Calculated properties

| compound | symmetry | case | theory | remark | result | expt. |
|---|---|---|---|---|---|---|
| monoclinic SnTiS2Se2 | Cm | - | DFT-LDA | doubtful: it includes the strain energy of another functional's geometry | energy of formation -0.8 eV per atom | - |
| trigonal Be2CaAs2 | P-3m1 | (11-20)-oriented surface, 7.7 Å thick film | HSE06@PBE | - | calculated smallest direct gap 2.574 eV | - |
| trigonal Ga3SbAs2 | P3m1 | - | GGA-PBE | - | lattice constant a 4.179 Å; lattice constant c 10.24 Å | - |
| beta-Y2Si2O7 | C2/m | (110) surface, 10.7 Å film | HSE06@PBE | - | calculated band gap 5.9 eV | - |
| θ-TaN | P-6m2 | neutral interstitial O, 36 atoms per supercell | r²SCAN | - | density of states within about 0.4 eV of the Fermi level 0.034 states/eV per atom | - |
| YScInN3 | Cmmm | neutral Y vacancy (site 2 of 2), 24-atom cell | LAK | doubtful | net spin moment of the cell 2.999 μB; largest spin moment on one atom 0.346 μB | - |
| rhombohedral Zn2SSe | R3m | (11-20)-oriented surface, 4.0 Å thick film | DFT-LDA | - | ionization potential 6.1 eV | - |
| orthorhombic SiGeO4 | Cmmm | (010)-oriented surface, 6.2 Å thick film | GGA-PBEsol | - | electron affinity 5.7 eV | - |
| Pb4SnS5 | I4/mmm | - | optB88-vdW | doubtful: the k-points may have missed a band edge, or a crossing of bands | calculated gap between filled and empty levels 0.037 eV | - |
| hexagonal Sn3AuZr5 | P6_3/mcm | - | r²SCAN+rVV10+SOC | - | density of states within about 0.4 eV of the Fermi level 0.696 states/eV per atom | - |
| tetragonal IrO2 | P4_2/mnm | (100)-oriented surface, 11.3 Å thick film | DFT-LDA | - | work function 6.5 eV | - |
| rock-salt SrO | Fm-3m | neutral interstitial Sr, 32 atoms per supercell | GGA-PBEsol | - | calculated widest gap near the Fermi level 3.165 eV; calculated gap between filled and empty levels 0.000 eV | undoped SrO (Fm-3m): band gap 5.8 eV |
| orthorhombic Sc2ZrN3 | Immm | - | GGA-PBEsol | - | density of states within about 0.4 eV of the Fermi level 0.182 states/eV per atom; Drude plasma energy (mean over directions) 5.655 eV; resistivity times mean free path, ρλ (mean over directions) 13.33 10⁻¹⁶ Ω m²; energy of mixing from ZrN and ScN in the Fm-3m structure -50.54 meV/atom | - |
| tetragonal AlBSb2 | P-4m2 | Ge at the B position, 1/8 substitution | GGA-PBEsol | - | lattice constant a 4.048 Å; lattice constant c 5.881 Å; mean distance from the doped site to its 4 nearest neighbours 2.734 Å; change in volume per atom 3.240 % | - |
| trigonal AlGaN2 | P3m1 | (11-20)-oriented surface, 7.9 Å thick film | PBE0@PBE | - | calculated smallest direct gap 4.141 eV | - |
| In | - | film with its surfaces parallel to the (0001) planes, approximately 14 Å thick, with Al on the outermost In sites | GGA-PBE | - | work function 4.1 eV | - |